Calculated properties

Formula & Space group & System & Functional & Remark & Result \\
\hline
Ge5SSe3Te & R3m, #160 & - & HSE06 & - & calculated min. direct gap 0.852 eV; mh* (harmonic average over directions) 0.377 m_e \\
HfZrTi2S8 & P3m1, #156 & -3% strain along [11-20], no Poisson relaxation & rev-vdW-DF2 & doubtful: the gap is so narrow that the bands may be crossed or inverted & calculated min. direct gap 0.312 eV \\
HfS2 & Fd-3m, #227 & - & TASK & - & calculated min. direct gap 1.457 eV \\
CdIn4P4Se & R3m, #160 & - & PBEsol & - & calculated min. direct gap 0.416 eV \\